First-principles data

1. reaction Al(N(CH3)2)2(CH3)* → Al(N(CH3)2)(CH3)* + N(CH3)2* on Al-terminated Al3Ti(110) precovered with 8.6 C per nm², 1.4 nm² surface supercell: RPBE//rev-vdW-DF2 (remark: the layer has a lower arrangement that the search missed; the surface itself rearranges; counts from the reactant's rearranged layer; may include a further rebuilding of the surface; any barrier to entering the layer is left out) transition-state energy referenced to the vapor-phase reactant -2.15 eV
2. the reaction Rh(EtCp)(chd)* → Rh(chd)* + (EtCp)* on Rh(111) precovered with 10.2 H per nm², 1.57 nm² cell, chd: 1,3-cyclohexadiene: optB88-vdW//rev-vdW-DF2 (remark: the same calculation in rev-vdW-DF2 missed its lab check on clean surfaces' barriers; any barrier to entering the layer is left out; DFT didn't follow the whole path; the saddle is mainly another motion than the bond's breaking) transition-state energy referenced to the vapor-phase reactant -0.79 eV
3. the reaction MoOCl4* → MoCl4* + O* on Si-terminated tetragonal MoSi2(112) precovered with 5.6 I per nm², 1.24 nm² cell: optB88-vdW//rev-vdW-DF2 (remark: the same calculation in rev-vdW-DF2 missed its lab check on clean surfaces' barriers; the barrier may be too high, as the path starts above the reactants' lowest state; the surface itself rearranges; the layer rearranges into a higher form than its reference, and a lower one may exist; the search may have missed a lower arrangement of the layer; any barrier to entering the layer is left out) transition-state energy referenced to the vapor-phase reactant 0.11 eV
4. reaction Ir(MeCp)(cod)* → Ir(cyclo[CCH2CH2CHCHCH2CH2CH])(MeCp)* + H* on Ir(211) precovered with 5.5 H per nm², 1.82 nm² cell, cod: 1,5-cyclooctadiene: optB88-vdW//rev-vdW-DF2 (remark: the same calculation in rev-vdW-DF2 missed its lab check on clean surfaces' barriers; the barrier may be far too high, as the path may not begin at the reactant's lowest pose; any barrier to entering the layer is left out) transition-state energy referenced to the vapor-phase reactant -2.16 eV
5. the reaction SiBr2Cl2* → SiBrCl2* + Br* on Si-terminated HfSi(210) (axes b < c < a): RPBE//rev-vdW-DF2 transition-state energy referenced to the vapor-phase reactant 0.43 eV
6. the reaction N2H4* → NH2NH* + H* on Ru(0001) precovered with 5.9 O per nm², 1.02 nm² cell: optB88-vdW//rev-vdW-DF2 (remark: the same calculation in rev-vdW-DF2 missed its lab check on clean surfaces' barriers; any barrier to entering the layer is left out) transition-state energy referenced to the vapor-phase reactant -0.69 eV
7. reaction MoO2(acac)2* → MoO2(CH3C(O)CC(CH3)O)(acac)* + H* on Mo(110) precovered with 24.0 B per nm², 1.75 nm² cell, acac: acetylacetonate: RPBE//rev-vdW-DF2 (remark: the barrier may be too high, as the path starts above the reactants' lowest state; the search may have missed a lower arrangement of the layer) transition-state energy referenced to the vapor-phase reactant 0.82 eV
8. reaction Co(tmeda)Cl2* → CoCl2* + tmeda* on Co/Si-terminated CoSi(100) precovered with 14.1 Si per nm², 1.56 nm² cell, tmeda: tetramethylethylenediamine: rev-vdW-DF2 (remark: this method missed its lab check on clean surfaces' barriers; the surface itself rearranges; a lower path, on which other bonds change too, may exist; only an estimate, as no saddle converged; further bonds break past the saddle) transition-state energy referenced to the vapor-phase reactant -1.45 eV
9. SiH3Cl* → SiH3* + Cl* on the Si-terminated NbSi2(10-12) surface with 3.9 N(CH3)2/nm² preadsorbed, 1.53 nm² surface supercell: r2SCAN+rVV10//rev-vdW-DF2 (remark: the same calculation in rev-vdW-DF2 missed its lab check on clean surfaces' barriers; the layer rearranges into a higher form than its reference, and a lower one may exist; any barrier to entering the layer is left out; only an estimate, as no saddle converged) transition-state energy referenced to the vapor-phase reactant -0.17 eV
10. reaction AlH(CH3)2* → Al(CH3)2* + H* on Al-terminated θ-CuAl2(001) precovered with 2.2 hfac per nm², 1.83 nm² cell, hfac: hexafluoroacetylacetonate: r2SCAN+rVV10//rev-vdW-DF2 (remark: the same calculation in rev-vdW-DF2 missed its lab check on clean surfaces' barriers; the layer has a lower arrangement that the search missed; counts from the reactant's rearranged layer; the search may have missed a lower arrangement of the layer) transition-state energy referenced to the vapor-phase reactant -1.16 eV
11. reaction Si2Cl6* → 2 SiCl3* on Ni/Si-terminated NiSi(111) precovered with 1.9 acac per nm², 1.54 nm² cell, acac: acetylacetonate: RPBE//rev-vdW-DF2 (remark: DFT didn't follow the whole path; further bonds break past the saddle) transition-state energy referenced to the vapor-phase reactant 3.19 eV
12. reaction Ni(CH2CHCH2)(Cp)* → Ni(CH2CHCH2)* + (Cp)* on Ni-terminated δ-Ni2Si(100) (axes b < a < c) precovered with 13.4 Si per nm², 1.05 nm² surface supercell: RPBE//rev-vdW-DF2 (remark: DFT didn't follow the whole path) transition-state energy referenced to the vapor-phase reactant -0.42 eV
13. reaction ScCp2Cl* → Sc(cyclo[CCHCHCHCH])CpCl* + H* on Al/Sc-terminated Al3Sc(111) precovered with 6.9 Cl per nm², 2.03 nm² surface supercell: rev-vdW-DF2 (remark: this method missed its lab check on clean surfaces' barriers; any barrier to entering the layer is left out) transition-state energy referenced to the vapor-phase reactant 0.01 eV
14. SiH4* → SiH3* + H* on the Si-terminated NiSi2(111) surface with 7.8 CO/nm² preadsorbed, 1.15 nm² surface supercell: rev-vdW-DF2 (remark: this method missed its lab check on clean surfaces' barriers; the layer has a lower arrangement that the search missed; counts from the reactant's rearranged layer; the top may be too high, as its layer is in a higher form than the reactant's; the layer is metastable; only an estimate, as no saddle converged) transition-state energy referenced to the vapor-phase reactant 0.31 eV
15. reaction Pt(CH3)3(Cp)* → Pt(CH3)3* + (Cp)* on Si-terminated PtSi(011) (axes b < a < c) precovered with 2.5 H per nm², 1.58 nm² surface supercell: RPBE//rev-vdW-DF2 (remark: the path may rise further; any barrier to entering the layer is left out; only an estimate, as no saddle converged) transition-state energy referenced to the vapor-phase reactant 0.59 eV
16. reaction Al(CH3CH(CH2)CH3)2(iPr-amd)* → Al(CH3CH(CH2)CH3)(iPr-amd)* + CH3CH(CH2)CH3* on Al/Cu-terminated η2-CuAl(001) (axes b < c < a), iPr-amd: N,N'-diisopropylacetamidinate: RPBE//rev-vdW-DF2 transition-state energy referenced to the vapor-phase reactant 1.48 eV